First-principles data

## amorphous SiOCN with 11 at.% H (Si₄₀O₄₀N₁₈C₁₀H₁₄ model), reaction Si-C + CH3OH → Si-OCH3 + H-C of one molecule with one Si-C bond, at one 1.98 Å bond picked for a low transition state and for a low product, with the attacked Si bonded to 2 O, 1 N and 1 C, and the leaving C to 2 H and 2 Si at angles of 97°, 109° and 140° to the bond, at the transition state
r2SCAN+rVV10 results
remark: the glass is a bond-switching model
Bader charge of the attacked Si: 3.06 e
Bader charge of the leaving C: -1.21 e
Bader charge of the molecule's O: -1.32 e
Bader charge of the transferred H: 0.67 e

## hydrogenated amorphous silicon carbide (SiC:H) with 42% H (modelled as Si40C44H60), reaction Si-CH3 + CH3OH → Si-OCH3 + CH4 of one molecule with one Si-CH3 bond, at one 1.88 Å bond picked as typical, with the attacked Si bonded to 4 C, and the leaving C to 3 H and 1 Si at angles of 106°, 108° and 120° to the bond, in the product
r2SCAN+rVV10 results
remark: the glass is a bond-switching model
Bader charge of the attacked Si: 2.92 e
Bader charge of the molecule's O: -1.40 e

## a-SiO₂ with OH:Si = 1:6 (Si₃₆O₇₅H₆ cell), reaction Si-OH + H2S → Si-SH + H2O of one molecule with one Si-OH bond, at one 1.61 Å bond picked for a low transition state, with the attacked Si bonded to 4 O, and the leaving O to 1 H and 1 Si at an angle of 125° to the bond, before the molecule comes
r2SCAN+rVV10 results
remark: the glass is a bond-switching model
Bader charge of the attacked Si: 3.27 e
Bader charge of the leaving O: -1.47 e